Within rev-vdW-DF2, the reaction Ru(PhEt)* + O* → Ru(cyclo[C(CHCH3)CHCHCHCHCH])* + OH* on Ru(0001) (PhEt: ethylbenzene) (remark: the barrier may be too low, as DFT didn't follow the whole path) is found to have a d_TS(C-H), breaking bond of 1.57 angstrom, a hydrogen-oxygen distance in the activated complex (bond being formed) of 1.09 angstrom, an imaginary frequency of the transition state (magnitude, rigid slab) of 437 1/cm, a net QTAIM charge on the adsorbate in the transition state of -0.44 e and a zero-point energy correction to the forward activation energy of -0.14 eV. Within RPBE-D3//r²SCAN+rVV10, HCl adsorbed on GaAs(100)-(2×2), ending in As dimers with one H each (coverage 0.78 per nm², intact) (remark: not checked against measurements) is found to have a binding energy to the surface (negative if bound) of -0.30 eV. one Fe atom on free-standing monolayer 1H-MoS2 with a 21.8° tilt boundary of pentagons and heptagons, with Mo-Mo bonds (at the transition state for passing through) was studied in r²SCAN+rVV10, where its vertical distance from the sheet midplane equals 0.00 angstrom, its net Bader charge of Fe equals 0.56 e, its shortest Fe–Mo interatomic distance equals 2.34 angstrom, its shortest Fe–S interatomic distance equals 2.36 angstrom and its energy required to deform the sheet equals 1.46 eV. the gas-phase dissociative ionization e⁻ + AlEtCl2 → AlEtCl + Cl⁺ + 2 e⁻ was studied in ωB97M-V//ωB97X-D3(BJ) (remark: not checked against measurements), where its thermochemical reaction threshold ΔE(0 K) equals 18.15 eV. Within binary-encounter-Bethe (BEB) theory on Hartree-Fock orbitals with an ωB97M-V threshold, gaseous MoEtCl3 (name: trichloro(ethyl)molybdenum) (remark: not checked against measurements; Hartree-Fock's electronic state may differ from DFT's) is found to have a total electron-impact ionization cross section at 70 eV of 18.6 Å², a total electron-impact ionization cross section at 100 eV of 18.1 Å², a total electron-impact ionization cross section at 200 eV of 14.3 Å², a total electron-impact ionization cross section at 500 eV of 8.34 Å² and a total electron-impact ionization cross section at 1000 eV of 5.04 Å². A Zn atom (bonded to 5 O; 2.28 Å from the defect) at an O vacancy holding one H (charge -1; as H on metal; the missing O was bonded to 2 In, 1 Ga and 1 Zn; nearest metals In at 2.0 Å, In at 2.2 Å, Ga at 2.2 Å, Zn at 2.3 Å and Ga at 3.5 Å) in In-Ga-Zn oxide (amorphous, 1:3:2 metal atomic ratio) was studied in HSE06 on r²SCAN geometries (remark: such values missed their lab check; a learned potential made the glass; metals trap two of the electrons, and in HSE06 such forms are almost never as stable as charge +1; the sign means little, as η is near 1), where its ⁶⁷Zn quadrupolar coupling constant C_Q equals -8.5 MHz. Within r2SCAN, an O atom (bonded to 2 In and 1 Ga; 2.64 Å from the defect) at an O vacancy holding two H (charge +2; as one H on metal and a hydroxyl; the missing O was bonded to 2 In and 1 Ga; nearest metals Ga at 1.8 Å, In at 2.2 Å, In at 2.4 Å, Ga at 3.4 Å and Zn at 3.5 Å) in In-Ga-Zn oxide (amorphous, 3:1:2 metal atomic ratio) (remark: such values missed their lab check; a learned potential made the glass; the sign means little, as η is near 1) is found to have a nuclear quadrupole coupling constant C_Q of ¹⁷O of -5.13 MHz and an EFG tensor asymmetry of 1. Within r²SCAN+rVV10, monoclinic (P21/c) ZrO2 with Gd on 6.25% of the cation sites, Ce on 3.12% of the cation sites and compensating vacancies on 1.56% of the O sites (stress-free, one quasi-random Zr29Gd2CeO63 cell) (remark: not checked against measurements) is found to have an E − E_Pca2_1 of -12.9 meV per formula unit. one Ru dopant at a first-layer Cu lattice site of the Cu(111) slab was studied in BEEF-vdW on rescaled rev-vdW-DF2 geometries (remark: the same calculation in rev-vdW-DF2 missed its lab check on pure metals), where its formation energy of substitutional Ru on the Cu site (referenced to the elemental solids) equals 1.36 eV and its segregation energy relative to the equivalent site 4.1 Å below the surface (negative if this site is favored) equals 0.46 eV. Within a collision-limit estimate on ωB97M(2)//PBE0-D3(BJ), the gas-phase reaction HfI(OMe)3 → HfI(OMe)2 + OMe (remark: not checked against measurements) is found to have a log10 of an upper bound on the high-pressure rate constant in s⁻¹ at 200 °C of -35.6, a log10 of an upper bound on the high-pressure rate constant in s⁻¹ at 300 °C of -25.9 and a log10 of an upper bound on the high-pressure rate constant in s⁻¹ at 400 °C of -19.1. Within PBEsol on HSE06 geometries, ruthenium at an interstitial site (Ru_i) in monoclinic HfO2 (charge -1, spin 1/2, about C1 symmetry, nucleus: Hf with 7 O at 2.04 to 2.24 Å, 4.48 Å from the atom with the most spin) (remark: hardly checked against measurements for such a metal; this charge is never the stable one; the isotropic part lacks core polarization) is found to have an isotropic hyperfine coupling constant of ¹⁷⁷Hf of 25.4 MHz and a dipolar ¹⁷⁷Hf hyperfine coupling constant T (A∥ = a_iso + 2T) of 2.28 MHz. The reaction O-GaEt2* + H2O → O-GaEt(OH)* + C2H6 (co-reactant's ligand exchange; following O-H* + GaEt3 → O-GaEt2* + C2H6; the grafted Ga is bonded to one O and one OH of the surface) on α-cristobalite SiO2(101) surface with a single-silanol density of 4.9 nm⁻² (1.63 nm² cell) was studied in RPBE//r²SCAN+rVV10 (remark: not checked against measurements), where its precursor-state adsorption energy before reaction (negative = bound) equals -0.58 eV, its E(separated products) − E(separated reactants) equals -0.85 eV, its E_rxn at the most stable site found (separated products vs. separated reactants) equals -1.32 eV, its reaction energy to the adsorbed product state, referenced to the separated reactants, before desorption equals -0.83 eV and its desorption energy E_des (gaseous product) equals -0.02 eV.